Relaxed structures from a DFT study of the etch step (*O)SiF3 + HF(g) + MeOH(g) → *OH + CH3OH(g) + SiF4(g) (HF breaking the last Si-O back bond, with MeOH as the proton's relay; once the site has reacted with 2 HF) on α-cristobalite SiO2(101) with 4.9 single silanols per nm²

They can include metastable forms, forms that only their symmetry keeps from distorting, and reference structures, such as a clean host or a free molecule. Many lattices were held, and may come from another functional. Learned potentials proposed many of the starting structures, and made any amorphous part.

A slab (1 C, 4 F, 22 H, 64 O and 32 Si atoms), relaxed in r2SCAN+rVV10 with the first 40 atoms held:
123
Lattice="12.8567 0 0 -2.0524 12.6918 0 0 0 25" pbc="T T F"
H 7.08 2.814 6
H 3.353 5.987 6
H -0.375 9.16 6
H 8.755 12.333 6
H 1.73 0.184 6.474
H 10.859 3.357 6.474
H 7.132 6.53 6.474
H 3.405 9.703 6.474
O 5.86 1.102 7.332
O 2.133 4.275 7.332
O 11.262 7.448 7.332
O 7.535 10.621 7.332
Si 6.589 2.542 7.355
Si 2.862 5.715 7.355
Si -0.866 8.888 7.355
Si 8.264 12.061 7.355
Si 2.254 0.295 7.843
O 9.267 0.518 7.774
Si 11.383 3.467 7.843
O 5.539 3.691 7.774
Si 7.656 6.64 7.843
O 1.812 6.864 7.774
Si 3.929 9.813 7.843
O 10.941 10.037 7.774
O 0 2.816 7.898
O 9.129 5.989 7.898
O 5.402 9.162 7.898
O 1.675 12.335 7.898
Si 5.232 0.017 8.345
O 2.383 1.84 8.29
Si 1.505 3.19 8.345
O 11.512 5.013 8.29
Si 10.634 6.363 8.345
O 7.785 8.186 8.29
Si 6.907 9.536 8.345
O 4.058 11.358 8.29
O 7.806 2.577 8.414
O 4.078 5.75 8.414
O 0.351 8.923 8.414
O 9.481 12.096 8.414
Si 5.374 4.895 8.838
Si 9.107 1.722 8.858
O 10.408 2.672 8.868
O 6.681 5.842 8.859
Si 1.652 8.068 8.853
O 2.954 9.025 8.857
Si 10.778 11.234 8.851
O -0.778 12.193 8.862
O 5.268 0.63 9.85
O 10.679 7.036 9.813
O 7.056 10.124 9.827
O 1.481 3.774 9.854
O 5.111 4.312 10.308
O 10.556 10.647 10.338
O 8.912 1.14 10.375
O 1.48 7.514 10.355
H 5.837 12.192 10.724
Si 6.269 10.071 11.224
O 5.403 11.454 11.191
Si 4.598 0.487 11.317
Si 0.797 3.667 11.314
O 9.031 5.63 11.256
Si 9.982 6.929 11.259
O 5.272 8.825 11.34
O 1.535 11.921 11.296
O -0.217 2.392 11.366
O 9.064 8.228 11.541
O -0.041 5.012 11.611
O 3.87 1.843 11.739
Si 5.583 4.723 11.799
Si 9.216 1.601 11.935
O 5.772 6.321 11.947
Si 1.911 7.879 11.879
Si 10.983 10.995 11.862
O 9.479 3.189 12.03
O 7.037 4.063 12.016
H 4.397 12.139 11.986
O 1.998 9.472 12.107
O -1.85 12.596 12.057
O 3.356 7.257 12.222
O -0.426 10.387 12.177
Si 8.558 4.495 12.296
O 5.8 0.118 12.398
O 10.642 0.89 12.394
Si 12.248 1.244 12.436
O 1.935 3.49 12.445
O 11.102 6.842 12.418
Si 4.914 7.62 12.385
O 7.356 10.074 12.411
Si 1.12 10.798 12.408
Si 8.715 9.25 12.744
Si 3.414 2.947 12.843
O 4.443 4.197 12.808
Si -0.363 6.097 12.777
O 8.079 1.074 12.882
O 0.825 7.191 12.853
O 9.907 10.335 12.881
F 6.043 2.238 13.697
H 8.069 12.49 13.673
O 8.769 5.128 13.781
O 5.235 8.06 13.902
O 1.28 11.348 13.907
Si 6.748 0.788 13.969
O 12.557 1.677 13.968
O 8.383 8.452 14.12
F 5.3 11.849 14.108
H 0.628 1.768 14.223
O -0.582 5.4 14.22
H 6.158 8.186 14.159
H 2.085 11.79 14.228
O 3.192 2.298 14.306
H 8.829 7.611 14.278
H 6.673 11.917 14.335
H 8.594 4.562 14.539
O 7.716 11.98 14.452
H 3.945 1.812 14.677
H 0.188 5.038 14.664
F 5.38 0.279 14.816
F 7.584 1.246 15.299
H 9.922 0.995 15.661
C 8.122 12.63 15.704
H 9.191 12.465 15.8
H 7.564 12.135 16.493

A slab (1 C, 4 F, 22 H, 64 O and 32 Si atoms), relaxed in r2SCAN+rVV10 with the first 40 atoms held:
123
Lattice="12.8567 0 0 -2.0524 12.6918 0 0 0 25" pbc="T T F"
H 7.08 2.814 6
H 3.353 5.987 6
H -0.375 9.16 6
H 8.755 12.333 6
H 1.73 0.184 6.474
H 10.859 3.357 6.474
H 7.132 6.53 6.474
H 3.405 9.703 6.474
O 5.86 1.102 7.332
O 2.133 4.275 7.332
O 11.262 7.448 7.332
O 7.535 10.621 7.332
Si 6.589 2.542 7.355
Si 2.862 5.715 7.355
Si -0.866 8.888 7.355
Si 8.264 12.061 7.355
Si 2.254 0.295 7.843
O 9.267 0.518 7.774
Si 11.383 3.467 7.843
O 5.539 3.691 7.774
Si 7.656 6.64 7.843
O 1.812 6.864 7.774
Si 3.929 9.813 7.843
O 10.941 10.037 7.774
O 0 2.816 7.898
O 9.129 5.989 7.898
O 5.402 9.162 7.898
O 1.675 12.335 7.898
Si 5.232 0.017 8.345
O 2.383 1.84 8.29
Si 1.505 3.19 8.345
O 11.512 5.013 8.29
Si 10.634 6.363 8.345
O 7.785 8.186 8.29
Si 6.907 9.536 8.345
O 4.058 11.358 8.29
O 7.806 2.577 8.414
O 4.078 5.75 8.414
O 0.351 8.923 8.414
O 9.481 12.096 8.414
Si 5.373 4.895 8.838
Si 9.107 1.722 8.858
O 10.408 2.672 8.868
O 6.681 5.841 8.86
Si 1.652 8.068 8.853
O 2.954 9.025 8.858
Si 10.778 11.234 8.851
O -0.778 12.193 8.862
O 5.271 0.63 9.849
O 10.679 7.037 9.813
O 7.056 10.122 9.827
O 1.481 3.775 9.854
O 5.106 4.312 10.306
O 10.557 10.647 10.338
O 8.913 1.14 10.377
O 1.483 7.514 10.355
H 5.842 12.194 10.725
Si 6.271 10.073 11.227
O 5.406 11.456 11.191
Si 4.601 0.489 11.317
Si 0.8 3.668 11.316
O 9.037 5.628 11.261
Si 9.983 6.93 11.26
O 5.274 8.828 11.348
O 1.538 11.923 11.298
O -0.213 2.393 11.367
O 9.062 8.228 11.542
O -0.037 5.013 11.616
O 3.874 1.845 11.737
Si 5.582 4.723 11.796
Si 9.221 1.6 11.936
O 5.772 6.321 11.945
Si 1.912 7.88 11.88
Si 10.987 10.995 11.861
O 9.478 3.188 12.032
O 7.036 4.061 12.003
H 4.4 12.142 11.985
O 2.002 9.473 12.106
O -1.846 12.595 12.056
O 3.357 7.258 12.225
O -0.421 10.388 12.175
Si 8.554 4.493 12.295
O 5.804 0.122 12.398
O 10.647 0.891 12.393
Si 12.253 1.243 12.436
O 1.94 3.491 12.445
O 11.104 6.847 12.417
Si 4.915 7.619 12.388
O 7.361 10.079 12.411
Si 1.124 10.798 12.408
Si 8.718 9.252 12.744
Si 3.418 2.947 12.843
O 4.446 4.197 12.811
Si -0.362 6.101 12.779
O 8.086 1.07 12.886
O 0.825 7.195 12.853
O 9.913 10.333 12.882
F 6.052 2.245 13.694
H 8.065 12.484 13.672
O 8.744 5.122 13.786
O 5.238 8.05 13.909
O 1.285 11.346 13.908
Si 6.75 0.791 13.97
O 12.565 1.676 13.968
O 8.385 8.456 14.122
F 5.298 11.851 14.116
H 0.637 1.766 14.219
O -0.588 5.407 14.223
H 6.162 8.188 14.158
H 2.087 11.794 14.227
O 3.196 2.292 14.304
H 8.83 7.613 14.279
H 6.67 11.918 14.34
H 8.494 4.569 14.533
O 7.714 11.979 14.454
H 3.947 1.805 14.676
H 0.173 5.014 14.657
F 5.378 0.288 14.812
F 7.582 1.251 15.302
H 9.894 0.995 15.664
C 8.125 12.639 15.699
H 9.201 12.505 15.774
H 7.599 12.124 16.498

A slab (1 C, 4 F, 22 H, 64 O and 32 Si atoms), relaxed in r2SCAN+rVV10 with the first 40 atoms held:
123
Lattice="12.8567 0 0 -2.0524 12.6918 0 0 0 25" pbc="T T F"
H 7.08 2.814 6
H 3.353 5.987 6
H -0.375 9.16 6
H 8.755 12.333 6
H 1.73 0.184 6.474
H 10.859 3.357 6.474
H 7.132 6.53 6.474
H 3.405 9.703 6.474
O 5.86 1.102 7.332
O 2.133 4.275 7.332
O 11.262 7.448 7.332
O 7.535 10.621 7.332
Si 6.589 2.542 7.355
Si 2.862 5.715 7.355
Si -0.866 8.888 7.355
Si 8.264 12.061 7.355
Si 2.254 0.295 7.843
O 9.267 0.518 7.774
Si 11.383 3.467 7.843
O 5.539 3.691 7.774
Si 7.656 6.64 7.843
O 1.812 6.864 7.774
Si 3.929 9.813 7.843
O 10.941 10.037 7.774
O 0 2.816 7.898
O 9.129 5.989 7.898
O 5.402 9.162 7.898
O 1.675 12.335 7.898
Si 5.232 0.017 8.345
O 2.383 1.84 8.29
Si 1.505 3.19 8.345
O 11.512 5.013 8.29
Si 10.634 6.363 8.345
O 7.785 8.186 8.29
Si 6.907 9.536 8.345
O 4.058 11.358 8.29
O 7.806 2.577 8.414
O 4.078 5.75 8.414
O 0.351 8.923 8.414
O 9.481 12.096 8.414
Si 5.369 4.894 8.839
Si 9.101 1.718 8.862
O 10.408 2.665 8.877
O 6.682 5.836 8.863
Si 1.652 8.065 8.856
O 2.952 9.028 8.859
Si 10.779 11.236 8.853
O -0.773 12.191 8.863
O 5.266 0.629 9.849
O 1.542 3.859 9.813
O 10.666 7.021 9.821
O 7.071 10.126 9.823
O 5.077 4.313 10.307
O 10.555 10.68 10.35
O 8.871 1.126 10.383
O 1.491 7.498 10.355
H 5.809 12.08 10.658
O 0.088 2.256 11.242
Si 6.306 10.014 11.232
O 5.394 11.377 11.189
Si 4.657 0.471 11.339
Si 0.905 3.657 11.279
O 9.197 5.489 11.323
Si 10.041 6.864 11.3
O 5.343 8.742 11.326
O 1.685 11.844 11.385
O -0.083 4.883 11.633
O 9.061 8.109 11.625
O 3.883 1.788 11.79
Si 5.652 4.665 11.777
Si 9.413 1.453 11.903
O 7.105 3.98 11.856
Si 1.968 7.789 11.883
Si 11.069 10.929 11.869
O 5.86 6.252 11.984
H 4.493 12.163 11.974
O 10.887 0.839 12.095
O -0.338 10.262 12.06
O 9.484 3.033 12.164
O 3.425 7.155 12.16
O 2.083 9.373 12.169
O -1.638 12.507 12.186
O 5.956 0.229 12.348
Si 8.591 4.376 12.312
Si 12.444 1.188 12.35
O 2.071 3.611 12.387
O 11.204 6.835 12.415
Si 4.971 7.546 12.375
O 7.406 10.028 12.398
Si 1.177 10.688 12.423
Si -0.306 6.006 12.793
Si 8.758 9.215 12.775
Si 3.465 2.946 12.857
O 4.615 4.082 12.864
O 0.91 7.062 12.855
O 10.003 10.238 12.87
O 8.487 0.678 13.02
H 9.072 0.056 13.628
F 6.51 2.169 13.704
O -0.24 1.819 13.841
O 8.668 4.98 13.821
O 5.252 8.008 13.895
O 1.216 11.209 13.943
Si 6.685 0.596 14.061
F 4.962 11.672 14.072
H 0.66 1.903 14.186
H 6.172 8.135 14.164
O 8.399 8.493 14.189
O 3.154 2.317 14.31
H 12.078 4.43 14.31
O -0.431 5.324 14.251
H 1.978 11.688 14.297
H 8.902 7.708 14.432
H 8.247 4.458 14.512
O 7.677 11.814 14.568
F 5.179 0.43 14.739
H 3.833 1.74 14.693
H 6.885 11.354 14.883
H 11.263 0.259 15.284
F 7.543 0.87 15.411
C 8.377 12.382 15.692
H 9.771 0.348 16.263
H 8.76 11.579 16.325

A slab (1 C, 4 F, 22 H, 64 O and 32 Si atoms), relaxed in r2SCAN+rVV10 with the first 40 atoms held:
123
Lattice="12.8567 0 0 -2.0524 12.6918 0 0 0 25" pbc="T T F"
H 7.08 2.814 6
H 3.353 5.987 6
H -0.375 9.16 6
H 8.755 12.333 6
H 1.73 0.184 6.474
H 10.859 3.357 6.474
H 7.132 6.53 6.474
H 3.405 9.703 6.474
O 5.86 1.102 7.332
O 2.133 4.275 7.332
O 11.262 7.448 7.332
O 7.535 10.621 7.332
Si 6.589 2.542 7.355
Si 2.862 5.715 7.355
Si -0.866 8.888 7.355
Si 8.264 12.061 7.355
Si 2.254 0.295 7.843
O 9.267 0.518 7.774
Si 11.383 3.467 7.843
O 5.539 3.691 7.774
Si 7.656 6.64 7.843
O 1.812 6.864 7.774
Si 3.929 9.813 7.843
O 10.941 10.037 7.774
O 0 2.816 7.898
O 9.129 5.989 7.898
O 5.402 9.162 7.898
O 1.675 12.335 7.898
Si 5.232 0.017 8.345
O 2.383 1.84 8.29
Si 1.505 3.19 8.345
O 11.512 5.013 8.29
Si 10.634 6.363 8.345
O 7.785 8.186 8.29
Si 6.907 9.536 8.345
O 4.058 11.358 8.29
O 7.806 2.577 8.414
O 4.078 5.75 8.414
O 0.351 8.923 8.414
O 9.481 12.096 8.414
Si 5.378 4.895 8.848
Si 9.103 1.719 8.861
O 10.41 2.665 8.875
O 6.68 5.848 8.859
Si 1.649 8.064 8.857
O 2.951 9.024 8.86
Si 10.776 11.235 8.851
O -0.775 12.19 8.865
O 1.542 3.855 9.815
O 10.666 7.073 9.794
O 7.044 10.12 9.828
O 5.235 0.618 9.856
O 5.194 4.307 10.334
O 10.518 10.671 10.338
O 8.876 1.132 10.382
O 1.466 7.499 10.357
H 5.832 12.157 10.696
O 0.071 2.25 11.235
O 9.15 5.506 11.189
Si 9.974 6.894 11.235
Si 6.258 10.05 11.228
O 5.385 11.436 11.177
Si 4.592 0.464 11.334
Si 0.88 3.654 11.269
O 5.246 8.814 11.336
O 1.597 11.85 11.373
O -0.118 4.883 11.596
O 8.984 8.122 11.575
O 3.842 1.8 11.782
Si 5.66 4.726 11.832
Si 9.398 1.498 11.906
Si 1.909 7.79 11.895
Si 11.009 10.912 11.863
O 5.802 6.328 11.963
H 4.442 12.154 11.965
O 10.866 0.879 12.139
O 9.492 3.085 12.098
O 7.119 4.128 12.137
O -0.405 10.233 12.053
O 3.366 7.178 12.198
O 2.009 9.373 12.187
O -1.683 12.489 12.177
Si 8.671 4.46 12.333
O 5.865 0.177 12.363
Si 12.434 1.188 12.358
O 2.026 3.628 12.399
O 11.13 6.862 12.363
Si 4.906 7.606 12.383
O 7.349 10.041 12.404
Si 1.1 10.692 12.418
Si -0.402 6.011 12.73
Si 3.437 2.969 12.846
O 4.556 4.131 12.843
O 0.846 7.027 12.849
Si 8.692 9.203 12.754
O 9.941 10.221 12.86
O 8.436 0.761 13.006
H 9.002 0.153 13.632
F 6.287 2.125 13.693
O -0.168 1.811 13.841
O 8.979 5.09 13.8
O 5.199 8.058 13.902
O 1.113 11.218 13.935
Si 6.547 0.578 14.078
H 9.902 5.053 14.097
O -0.795 5.294 14.141
O 8.339 8.441 14.148
F 4.932 11.684 14.067
H 0.741 1.778 14.171
H 6.122 8.177 14.168
O 3.12 2.342 14.302
H 8.735 7.576 14.306
H 1.865 11.703 14.304
H -0.296 4.517 14.411
O 7.63 11.9 14.581
H 3.8 1.777 14.698
F 5.062 0.337 14.77
H 6.846 11.417 14.88
H 11.132 0.431 15.326
F 7.413 0.899 15.403
C 8.291 12.483 15.718
H 9.644 0.385 16.31
H 8.737 11.694 16.328
